amorphous SiO2 with 4.1 F per nm², etch step (*O)SiF3 + Cl(g) → *O• + SiClF3(g) (Cl• breaking the last Si-O back bond, from the Si side; once the site has reacted with 2 HF), at a site where one Si atom starts bonded to F at 1.56, F at 1.57, F at 1.57, O at 1.60 Å, 1.45 nm² cell by r²SCAN+rVV10 (remark: one patch of a glass that a learned potential made; one site of one small amorphous model; the surface is metastable, as it has a lower form) => Bader charge of the reacting O atom at the transition state -1.00 e, Bader charge of the reacting Si atom at the transition state 3.33 e, Bader charge of the reacting Cl atom at the transition state -0.73 e